r2SCAN + harmonic transition-state theory gives the Si_3≡Si• defect near the interface of SiO$_2$ on Si-strained Si$_{0.75}$Ge$_{0.25}$(001) (0.8 Å into the Si0.75Ge0.25 from interface 2, total charge 0, reaction: Si• + NH3 → Si-NH2 + H) (remark: one path at one site in one model; the bonds that change differ from those named; the released atom ends up bonded, not free; only H's modes are counted; no tunnelling; not checked against measurements) a KIE (k$_H$/k$_D$) of the forward reaction at 125 °C of 7.4 and a KIE (k$_H$/k$_D$) of the forward reaction at 400 °C of 3.1.

LAK on r2SCAN geometries predicts that a Zn atom (bonded to 6 O; to 4 O without the defect; 3.79 Å from the defect) at an O vacancy (charge +2; the missing O was bonded to 3 In and 1 Zn; nearest metals In at 2.4 Å, Zn at 2.5 Å, In at 2.6 Å, In at 2.6 Å and In at 3.4 Å) in amorphous mixed oxide of indium, gallium and zinc in the atomic proportions 2:1:1 (remark: such values missed their lab check; a learned potential made the glass) has a C_Q(⁶⁷Zn) of 17.6 MHz.

DFT-HSE06 gives N at the O position neighboring N at the O position ($\mathrm{N_{O}}$–$\mathrm{N_{O}}$) in β-gallia (charge -1, spin 1/2, on the O site with 3 Ga at a mean 1.87 Å and the O site with 3 Ga at a mean 1.87 Å, about C2h symmetry, nucleus: N with 3 Ga at 1.85 to 1.90 Å, part of the defect and with the most spin, mean of 2 alike) (remark: this charge is never the stable one) a principal component of A(¹⁴N) with the smallest absolute value of 27.6 MHz, a ¹⁴N A-tensor eigenvalue of intermediate magnitude of 27.6 MHz, a principal ¹⁴N hyperfine coupling constant of largest magnitude of 101 MHz and a part of the ¹⁴N hyperfine constant a$_{iso}$ due to core-electron spin polarization of -24.6 MHz.

r2SCAN+rVV10 gives the reaction Y-O + HF → Y-F + H-O of one molecule with one Y-O bond in amorphous Y2Si2O7 (at one 2.19 Å bond picked as typical, with the attacked Y bonded to 7 O, and the leaving O to 1 Si and 2 Y at angles of 97° and 123° to the bond) (remark: this method missed its lab check on reaction energies; a learned potential made the glass; other bonds change too; the search is unsure in glasses with a metal; the molecule falls apart with no barrier; the attacked bond doesn't fully break) a free energy change of the reaction at 25 °C with every gaseous species at 1 bar of -0.07 eV, a free energy change of the reaction at 400 °C with every gaseous species at 1 bar of 0.51 eV and a free energy change of the reaction at 900 °C with every gaseous species at 1 bar of 1.26 eV.

ωB97M-V without VV10//ωB97X-D3(BJ) gives gaseous WCl3 (name: tungsten trichloride) a total dipole moment of 0.00 D.

ωB97M-V//ωB97X-D3(BJ) predicts that the unimolecular decomposition AlHFCl⁻ → H⁻ + AlFCl in vacuum (remark: not checked against measurements) has a dissociation energy at 0 K of 3.51 eV.

DFT (LDA) predicts that monoclinic P21/c HfO$_2$ co-doped with Lu (3.12%) and Ta (3.12%) on the cation sublattice (stress-free, one quasi-random Hf30LuTaO64 cell) has a mean static dielectric constant at fixed strain of 17.6, a smallest principal value of ε$_r$^S (static) of 14.3, an intermediate principal value of the clamped static dielectric tensor of 18.3 and a greatest principal value of the static relative permittivity tensor at zero strain change of 20.3.

r2SCAN with spin–orbit coupling predicts that LuNiSn in #62 (r2SCAN structure, axes b < a < c) has a specific Sharvin conductance, (111) plane of 0.478 ×10¹⁵ S/m².

harmonic transition-state theory on RPBE//rev-vdW-DF2 gives Si$_2$H$_6$(ads) → SiH$_3$SiH$_2$(ads) + H(ads) on Mo(110) at a Cl precoverage of 8.9 nm⁻² (1.12 nm² cell) (remark: the layer rearranges into a higher form than its reference, and a lower one may exist; an adsorbed state may be short-lived; the barrier may be far too high, as the top wasn't joined to the reactant; getting through the layer probably has a higher barrier; no saddle, as the path falls straight to the products) a log10 k$_b$ (s⁻¹ per site, unit coverages) at 300 °C of 6.8.

optB88-vdW//r2SCAN+rVV10 gives the reaction Hf(OiPr)4 → Hf(OiPr)3* + OiPr* (Hf(OiPr)4 = tetraisopropoxohafnium) at a full inhibitor layer of acetylacetone (enol) (bound by Hacac → C5H7O2* + ½ H2; 2.7 per nm²) on bare W(110) (1.48 nm² cell) (remark: not checked against measurements; an unconfirmed saddle) a transition-state level, with the zero of energy at the separated reactants of 1.87 eV, an activation energy from the adsorbed state of 3.02 eV and a shift of the transition-state energy by the inhibitor, inhibited less uninhibited surface, each at its best site of 4.93 eV.

transition-state theory with Eckart tunneling on ωB97M-V//ωB97X-D3(BJ) predicts that the gas-phase ligand exchange Si(CH3)3(N(CH3)2) + Al(CH3)3 → Si(CH3)4 + Al(N(CH3)2)(CH3)2 (remark: not checked against measurements) has a decadic logarithm of the reaction rate constant in cm³ per molecule per second at 100 °C in the high-pressure limit of -26.8, a decadic logarithm of the reaction rate constant in cm³ per molecule per second at 200 °C in the high-pressure limit of -24.8, a decadic logarithm of the reaction rate constant in cm³ per molecule per second at 300 °C in the high-pressure limit of -23.4 and a decadic logarithm of the reaction rate constant in cm³ per molecule per second at 400 °C in the high-pressure limit of -22.4.

DFT-HSE06 predicts that an interstitial Ti atom ($\mathrm{Ti_{i}}$) in diamond cubic silicon in #227 (charge +2, spin 1, about C3v symmetry, nucleus: Ti with 10 Si at 2.48 to 2.81 Å, part of the defect and with the most spin) has a net unpaired spin inside the atomic Voronoi polyhedron of 1.301 electrons, a net s-electron spin within the atom's projector augmented-wave sphere of 0.012 electrons, an atomic p spin population ρ$_p$ (PAW sphere) of 0.014 electrons and a d-projected spin magnetization within the atom's PAW sphere of 1.114 electrons.

r2SCAN+rVV10 predicts that a pseudomorphic Re film on the bare TiC(100) surface (3 monolayers) has a surface work function of 4.46 eV, a nearest-neighbor distance from the first layer to substrate C of 1.99 Å, a Bader charge q per atom, first atomic layer of 0.05 e, a magnitude of the topmost atomic layer's Hirshfeld magnetic moment per atom (spin only) of 0.00 μ_B and an ε$_d$ − E$_F$ (top layer) of -0.83 eV.

r2SCAN with a full core hole predicts that an O atom (neighbours Ga at 1.90 Å (which has 4 O), In at 2.20 Å (7 O), In at 2.21 Å (6 O), In at 2.57 Å (6 O); 3.27 Å from the defect) at an O vacancy (charge 0; the missing O was bonded to 2 Ga and 1 Zn; nearest metals Ga at 1.4 Å, Zn at 1.4 Å, Ga at 2.1 Å, Zn at 3.5 Å and Zn at 3.6 Å) in amorphous InGaZnO4 (cooled at 3 K/ps) (1 eV broadening, energy scale calibrated to ZnO's measured peak) (remark: such values missed their lab check; a learned potential made the glass) has an O K-edge absorption onset at a cross section of 0.25 Mb of 531.80 eV, an O K-edge XAS centroid (528–548 eV) of 538.12 eV, an O K-edge XAS peak position (1st of 4 peaks) of 533.1 eV, an absorption peak position E$_{peak}$ at the O K edge (peak 2 of 4) of 536.8 eV, an energy of the 3rd of 4 peaks in the O K-edge XAS spectrum of 538.5 eV and an oxygen K-edge absorption peak energy (4th of 4 peaks) of 543.2 eV.

r2SCAN+rVV10 with PBEsol's Born charges and ε∞ gives CaHfO$_3$ (perovskite) ((001) film at -3% biaxial strain, space group P21/m, pseudocubic axes a ≤ b, single domain at 0 K and fixed strain) (remark: not checked against measurements) an isotropic average of the static dielectric tensor of 25.7, a static out-of-plane permittivity of 30.9, a static ε$_r$ (E ∥ a) of 17.5, a b-axis static k value of 28.8 and a static k value in the c direction of 30.9.

ωB97M-V//ωB97X-D3(BJ) predicts that the gas-phase ion-pair dissociation e⁻ + InH$_2$(NH$_2$) → InH(NH$_2$)⁺ + H⁻ + e⁻ (remark: not checked against measurements; a structure keeps a stray imaginary mode) has a thermodynamic threshold energy at 0 K of 8.93 eV.

scalar-relativistic r2SCAN gives the magnesium–chlorine neutral-atom pair in isolation (lowest electronic state found, spin-unrestricted) a ⟨S²⟩ at 0.125 Å of 0.75, a ⟨S²⟩ at 0.15 Å of 0.75, a ⟨S²⟩ at 0.2 Å of 0.75, a ⟨S²⟩ at 0.25 Å of 0.75, a ⟨S²⟩ at 0.3 Å of 3.75 and a ⟨S²⟩ at 0.35 Å of 3.76.

ωB97M-V without VV10//ωB97X-D3(BJ) predicts that gaseous TiEtCl2 (name: dichloro(ethyl)titanium) (remark: not checked against measurements) has a rotationally averaged electronic polarisability in the static limit of 13.2 Å3.

scalar-relativistic PBE0 predicts that the aluminum–cesium neutral-atom pair in isolation (lowest electronic state found, head-on collision, by centre-of-mass energy) (remark: not checked against measurements) has a closest-approach distance at 1000 eV of 0.554 Å and a closest-approach distance at 3000 eV of 0.3706 Å.

rev-vdW-DF2//r2SCAN+rVV10 gives the reaction Hf(NMe2)4 → Hf(NMe2)3* + NMe2* (dissociative adsorption) on wurtzite-structured ZnO(10$\bar{1}$0) with no adsorbates (1.34 nm² cell) (remark: r2SCAN+rVV10 missed its lab check on barriers; a higher saddle may lie on the way; crowded by its periodic images; the saddle covers only a later part of the step) an activation barrier relative to the adsorbed state of 0.17 eV, a ΔE‡ measured from the infinitely separated reactants of -3.16 eV and an activation energy for the back reaction of 0.13 eV.

DLPNO-CCSD(T)/CBS//B3LYP-D4 plus ωB97M-V/SMD solvation gives OH⁻-induced splitting of B(OH)$_2$-OB(OH)$_2$ (B$_2$O$_3$ model cluster) at its B–O bond under aqueous conditions (3 further explicit waters, etchant at 1 mol/L, associative path) (remark: this method missed its lab check) an activation free energy at 25 °C (largest rise from the reactants or any earlier minimum) of 46.3 kJ mol⁻¹ and a log10(k$_{Eyring}$/s⁻¹) per bond at 25 °C with 1 mol/L etchant of 4.7.

PBEsol ΔSCF on r2SCAN+rVV10 geometries predicts that a Cl atom (bonded to Al; one of 3 alike) of intact adsorbed AlCl3 on α-cristobalite SiO2(101) with 4.9 Si-CH3 per nm² (coverage 0.61 per nm²) (remark: not checked against measurements) has a Cl 2p3/2 binding energy shift relative to Cl bonded to Al in gas-phase AlCl$_3$ of -2.49 eV.

DFT-r2SCAN gives orthorhombic antipolar HfO$_2$ (space group No. 61, Pbca) containing indium on 3.12% and niobium on 3.12% of its cation sites (stress-free, one quasi-random Hf30InNbO64 cell) (remark: not checked against measurements) a shortest edge length of the pseudo-cubic unit cell of 5.005 Å, an intermediate axis length of the pseudocubic unit cell of 5.063 Å and a largest of the three pseudocubic cell lengths of 5.228 Å.

ωB97M-V//ωB97X-D3(BJ) predicts that the gas-phase ion-pair formation e⁻ + SiHMe(OEt) → SiMe(OEt)⁺ + H⁻ + e⁻ (remark: not checked against measurements) has a thermodynamic threshold energy at 0 K of 9.19 eV.